Sc4PdCu2Ga in R-3m was studied in PET-OMAD-S (machine-learned potential), where its bulk modulus B equals 94 GPa.
In₃Al₂N₂As₃ in Imm2 was studied in DFT-PBEsol, where its E_f equals -0.16 eV/atom.
La₂Au₆Tl in P3̄m1 was studied in DFT (LDA), where its electronic DOS in a window of about ±0.2 eV centered on the Fermi energy equals 0.437 states/eV per atom.
Ba₄N₂BrI in R3̄m (with the lattice vectors of Sr₄N₂BrI) was studied in DFT-r2SCAN, where its theoretical electronic band gap equals 0.74 eV.